Computed values

## CsCl-type SiCo in Pm-3m
LDA results
remark: doubtful
Fermi velocity averaged over the Fermi surface: 2.460 10⁵ m/s

## ScBN2 in P-6m2
rev-vdW-DF2 results
Fermi velocity averaged over the Fermi surface: 2.081 10⁵ m/s

## ThZn2 in P6/mmm, +2.4% shear strain between [1-100] and [11-20]
r2SCAN results
remark: doubtful
Fermi velocity averaged over the Fermi surface: 3.440 10⁵ m/s

## NaSb (sodium antimonide) in P4/mmm
rSCAN results
Fermi velocity averaged over the Fermi surface: 11.69 10⁵ m/s

## KI3 (potassium iodide) in I4/mmm
PBEsol+D3(BJ) results
Fermi velocity averaged over the Fermi surface: 6.649 10⁵ m/s

## PbHgSeTe in R3m
rSCAN results
Fermi velocity averaged over the Fermi surface: 3.855 10⁵ m/s

## CsCl-type AuLi in Pm-3m
r2SCAN results
remark: doubtful
Fermi velocity averaged over the Fermi surface: 11.82 10⁵ m/s

## Ti-Ru-Fe compound Ti2RuFe in P4/mmm
r2SCAN results
Fermi velocity averaged over the Fermi surface: 4.450 10⁵ m/s

## AgInSe2 (silver indium selenide) in P4/mmm, using the AgBiSe2 cell parameters
PBE results
remark: doubtful
Fermi velocity averaged over the Fermi surface: 6.438 10⁵ m/s

## BiSe (bismuth selenide) in P6_3mc
PBE+D3(BJ) results
remark: doubtful
Fermi velocity averaged over the Fermi surface: 4.458 10⁵ m/s

## simple cubic Sb, pressurized to 8 GPa
PBE+D3(BJ) results
Fermi velocity averaged over the Fermi surface: 16.74 10⁵ m/s

## Ag-Ga-Sn compound AgGaSn in I4mm, under biaxial strain of +1% in the (001) plane
PBEsol results
remark: doubtful
Fermi velocity averaged over the Fermi surface: 10.64 10⁵ m/s
energy difference ΔE with respect to the unstrained lattice: 1.201 meV atom⁻¹